Simulation summary

ordered Cd0.5Zn0.5Te (P-4m2), neutral interstitial oxygen, 32-atom cell, from the pure elements by DFT-PBEsol (remark: doubtful: it includes the strain energy of another functional's geometry) => energy of formation -0.36 eV
Mg6GaO8 (Fm-3m), neutral magnesium interstitial, 30-atom cell, from the pure elements by DFT (LDA) (remark: doubtful: it includes the strain energy of another functional's geometry) => energy of formation -8.46 eV